Calculated properties

* gaseous BCl(OtBu), name: (tert-butoxo)chloroboron: ωB97M-V//ωB97X-D3(BJ) B 2s character of the orbital vacated on vertical ionization 32 %, B 2p character of the orbital vacated on vertical ionization 30 %, Cl 3p character of the orbital vacated on vertical ionization 15 %, O 2p character of the orbital vacated on vertical ionization 10 %, fraction of the orbital vacated by vertical ionization not spanned by the occupied free-atom shells 10 %, RMS radius of the orbital vacated by vertical ionization 1.6 Å
* gaseous B(CF3), name: (trifluoromethyl)boron: ωB97M-V//ωB97X-D3(BJ) B 2s character of the orbital vacated on vertical ionization 41 %, B 2p character of the orbital vacated on vertical ionization 36 %, F 2p character of the orbital vacated on vertical ionization 8 %, C 2p character of the orbital vacated on vertical ionization 5 %, fraction of the orbital vacated by vertical ionization not spanned by the occupied free-atom shells 7 %, RMS radius of the orbital vacated by vertical ionization 1.4 Å
* gaseous BMe, name: methylboron: ωB97M-V//ωB97X-D3(BJ) B 2s character of the orbital vacated on vertical ionization 43 %, B 2p character of the orbital vacated on vertical ionization 38 %, C 2p character of the orbital vacated on vertical ionization 7 %, H 1s character of the orbital vacated on vertical ionization 4 %, fraction of the orbital vacated by vertical ionization not spanned by the occupied free-atom shells 6 %, RMS radius of the orbital vacated by vertical ionization 1.4 Å
* gaseous BFI, name: fluoroiodoboron: ωB97M-V//ωB97X-D3(BJ) B 2s character of the orbital vacated on vertical ionization 30 %, B 2p character of the orbital vacated on vertical ionization 29 %, I 5p character of the orbital vacated on vertical ionization 27 %, F 2p character of the orbital vacated on vertical ionization 7 %, fraction of the orbital vacated by vertical ionization not spanned by the occupied free-atom shells 8 %, RMS radius of the orbital vacated by vertical ionization 1.8 Å